Simulation summary

Formula  Space group  System  Theory  Remark  Result  expt.
YCuSi (yttrium copper silicide)  #187  (11-20) surface, 8.1 Å slab  r2SCAN+SOC  -  density of states N(E) averaged over approximately E_F ± 0.2 eV 0.515 states/eV per atom  -
Sn3As2S6  #147  -  HISS  -  calculated minimum direct band gap 1.582 eV; directionally averaged hole effective mass (harmonic mean) 0.233 m₀  -
intermetallic Ti4NbCo5 (110)  #123  8.2 Å slab  PBEsol  -  calculated bandgap 0.00 eV  -
BaGaAlS4  P4/nbm  neutral Ga interstitial, 28-atom cell  LDA  doubtful: the moment doesn't fit the electron count, so bands are partly filled on this k-mesh  net spin magnetization integrated over the cell 0.576 μB; maximum site-projected spin moment 0.185 μB  -
CuAuCs2SeS  #1  -  PET-OMAD-S (machine-learned potential)  -  cell volume per atom 35.3 Å³ per atom  -
LaCoN3 (lanthanum cobalt nitride)  #12  Fe_Co, Fe doping level: 8.33%  PBEsol  -  net spin magnetization integrated over the cell 1 μB; maximum site-projected spin moment 0.768 μB  -
Mn3Sb2 (manganese antimonide)  #166  -  r2SCAN  doubtful  Hill shear modulus 28.95 GPa; Young's modulus (Voigt–Reuss–Hill average) 72.05 GPa; elastic tensor component C11 76.90 GPa; elastic tensor component C12 31.34 GPa; elastic tensor component C13 29.88 GPa; elastic tensor component C33 87.59 GPa  -
La6As3BiSb2  #12  -  BEEF-vdW  doubtful: it includes the strain energy of another functional's geometry  mixing energy relative to La2AsBi and La2AsSb in the P4/mmm structure -0.032 meV/atom  -
intermetallic Co2Pt2NiAl (010)  #12  5.5 Å slab  HSE06  doubtful: the cells may be in different spin or electronic states, so their differences needn't come from the stated change  density of states N(E) averaged over approximately E_F ± 0.2 eV 0.276 states/eV per atom; spin polarization near the Fermi level 15.89 %; maximum site-projected spin moment 2.317 μB  -
La4PdPSeS  P2/m  -  PBEsol  -  v_L (polycrystal) 4.383 km/s; transverse elastic wave velocity in the polycrystal 2.302 km/s; Debye characteristic temperature from elastic data 257.3 K  -
RbAuTe (rubidium gold telluride)  #194  (11-20) surface, 4.7 Å slab  HSE12s  -  CBM depth below vacuum 1.99 eV  -
La3PSe2  Immm  (001) surface, 12.8 Å film  PBEsol  -  WF 2.61 eV  -
Zn3V2O8 (zinc vanadium oxide)  #64  -  vdW-DF-cx  doubtful: it includes the strain energy of another functional's geometry  heat of formation -2.25 eV per atom  -
zinc-blende CdSe (110)  #216  8.6 Å slab  r2SCAN+rVV10  -  calculated minimum direct band gap 1.742 eV  bulk CdSe (sphalerite, F-43m): band gap = 1.7 eV (300 K, direct)
Al2In2N3Sb  #6  Si_N (site 3 of 6), 1/12 substitution  GAM  doubtful: it includes the strain energy of another functional's geometry  substitution energy 2.04 eV  -
ZnSiO3  #30  -  r2SCAN+D3(BJ)-ATM  -  calculated bandgap 3.62 eV  -